| formula | symmetry | method | result | observed |
|---|---|---|---|---|
| EuPtSb | Pnma | r²SCAN | average net Bader charge per Eu atom 1.38 e; average net Bader charge per Pt atom -1.23 e; average net Bader charge per Sb atom -0.15 e | - |
| LaAu8Ga4 | I4/mmm | r²SCAN | average Bader volume per La atom 20.4 Å^3; average Bader volume per Au atom 20.5 Å^3; average Bader volume per Ga atom 13.0 Å^3 | - |
| NH4HF2 | Pmna | r²SCAN+rVV10 | G 11.4 GPa; Young's modulus 30.2 GPa; ν 0.33; ρ_calc 1.61 g/cc; bulk modulus −V(∂P/∂V) 28.4 GPa; universal elastic anisotropy (AU) 0.41 | density 1.5 g/cm³ (solid, 298 K) |
| K6HF5 | C2/m | r²SCAN | VB1–VB2 splitting 2.56 eV | - |